- InSe4V (Pmn21), (001)-plane biaxial strain: +1.6%, cell clamped out of plane: DFT-LDA (remark: doubtful: the average over energy may be far from the value at the Fermi level itself, and can even change the other way) DOS near EF (about ±0.4 eV) 0.601 states/eV per atom
- HfZr3Cu2 (P2/m): GGA-PBEsol DOS near EF (about ±0.4 eV) 0.690 states/eV per atom